crystal  theory  shortest distance across the interface [Å]  interfacial dipole energy [eV]
rhombohedral PdCoO2 (01-12) on a cubic Gd2O3 (110) substrate  r2SCAN+rVV10  1.90  1.55
W (110) (Im-3m) on a rhombohedral NaErS2 (10-14) substrate  r2SCAN+rVV10  2.55  1.83
tetragonal ZrSiSe (001) on an orthorhombic CaSnO3 (010) substrate  r2SCAN+rVV10  2.87  -0.24
orthorhombic PdGe (101) on a tetragonal Ba4As2O (110) substrate  r2SCAN+rVV10  2.50  2.82
hexagonal MoC (10-10) on a cubic RuSe2 (100) substrate  r2SCAN+rVV10  1.87  0.96
Fm-3m Pt(111) on Cc Cu2SiS3(010)  r2SCAN+rVV10  2.25  0.84
rhombohedral NiS (02-21) on a cubic PtAs2 (110) substrate  r2SCAN+rVV10  2.26  0.58
hexagonal Ti2AlC (0001) on a tetragonal SrZnF4 (101) substrate  r2SCAN+rVV10  2.12  1.47
hexagonal Pd2Ge (10-10) on a monoclinic HfS3 (001) substrate  r2SCAN+rVV10  2.39  -0.66
hexagonal Zr (10-10) on an orthorhombic GeAsSe (001) substrate  r2SCAN+rVV10  2.61  -0.97
cubic ZrIr3 (111) on a trigonal Ba5Ta4O15 (0001) substrate  r2SCAN+rVV10  2.25  3.09
hexagonal MoN (10-10) on a cubic Si (110) substrate  r2SCAN+rVV10  1.78  0.12